DFT results

Crystal	Space group	System	Functional	Co EFG V_zz [10²¹ V/m²]	Co quadrupolar asymmetry parameter η_Q	C_Q(⁵⁹Co) [MHz]	Highest nuclear quadrupole resonance frequency of cobalt-59 [MHz]
tantalum cobalt silicide Ta₃Co₂Si₃	Cmcm, No. 63	element: Co	r2SCAN	3.09	0.04	31.41	6.73